Calculated properties

formula  theory  calculated minimum direct energy gap [eV]  measured
cubic perovskite SrTiO$_3$  mBEEF  2.688  smallest direct gap 3.75 eV (cubic perovskite, Γ-Γ)